First-principles data

1. orthorhombic KLaSn2O6 (space group Amm2), -1% biaxial strain in the (010) plane: DFT (PBE) calculated band gap 1.26 eV
2. monoclinic ZrTi2Mo2N5 (space group C2/m), -3% biaxial strain in the (001) plane, other dimensions held: DFT (PBE) calculated band gap 0.00 eV
3. trigonal MgSiN2 (magnesium silicon nitride) (space group P3m1): HSE06 hybrid DFT calculated band gap 2.87 eV [experiment: MgSiN2 (Pna21): band gap 5.6 eV (X-ray emission and absorption)]
4. w-boron nitride (space group P63mc), -1% uniaxial strain along [11-20]: DFT (PBE) calculated band gap 5.10 eV [experiment: unstrained BN (hexagonal (α-BN), P63/mmc): band gap 6.0 eV (approximate)]
5. hexagonal ZrTe (zirconium monotelluride) (space group P-6m2), +1.5% biaxial strain in the (0001) plane, other dimensions held: DFT (PBE) calculated band gap 0.00 eV
6. monoclinic Rb2CaHfSe4 (space group C2/m), +1.2% uniaxial strain along [100]: HSE06@PBE calculated band gap 1.91 eV
7. ScInN2 (space group R-3m): PW91 calculated band gap 1.88 eV
8. PbTaAsO6 (space group P312): HSE06@PBE calculated band gap 2.79 eV
9. TiZr2S4Se2, sheet: r2SCAN meta-GGA calculated band gap 0.68 eV
10. WS2 (tungsten disulfide), sheet: PBE0@PBE calculated band gap 2.97 eV
11. tetragonal ZnSe (zinc selenide) (space group P42/mnm): DFT (PBE) calculated band gap 1.30 eV [experiment: ZnSe (F-43m): band gap 2.8 eV (0 K)]
12. tetragonal SnSi5Ge6 (space group P-4m2): GW (G0W0@PBE) calculated band gap 0.72 eV
13. orthorhombic PbZnSSe (space group Amm2): r²SCAN+rVV10 calculated band gap 0.00 eV
14. ordered Bi2Se1.5Te1.5, sheet, on the lattice of Bi4S3Te3: HSE06 hybrid DFT calculated band gap 1.47 eV
15. pyrochlore lutetium hafnate (space group Fd-3m): r2SCAN meta-GGA calculated band gap 3.03 eV
16. monoclinic ordered Ge0.5Si2.5N4 (space group Pm), +2% uniaxial strain along [010], other dimensions held: HSE06@PBE calculated band gap 5.25 eV
17. trigonal ordered In0.25Al0.75N (space group P3m1): GLLB-SC calculated band gap 2.53 eV
18. monoclinic Sc2InGaAl2N6 (space group C2), at 16 GPa: DFT (PBEsol) calculated band gap 1.76 eV
19. tetragonal Hf2ZrTiO8 (space group P-42m): r2SCAN meta-GGA calculated band gap 3.84 eV
20. BiAsTa2O4S4, sheet: HSE06 hybrid DFT calculated band gap 3.20 eV
21. GeBiSbSe4, sheet: AM05 calculated band gap 0.00 eV
22. tetragonal FePd3Cu3Al (space group P-4m2), +1.6% biaxial strain in the (001) plane: DFT (PBEsol) calculated band gap 0.00 eV
23. double perovskite Cs2AgInF6: HSE06@PBE calculated band gap 3.98 eV
24. orthorhombic HfO2 (hafnium oxide) (space group Pca21), -0.8% uniaxial strain along [010]: HSE06@PBE calculated band gap 6.34 eV [experiment: unstrained HfO2 (phase not stated): band gap 5.5 eV (bulk)]